DFT results

GGA-PBE predicts that NaBaPO$_{4}$ [P3m1] has a ΔE$_{f}$ of -2.61 eV per atom.

r²SCAN+U predicts that Mn$_{11}$SiO$_{24}$ [Pmmm] has a ΔE$_{f}$ of -1.93 eV per atom.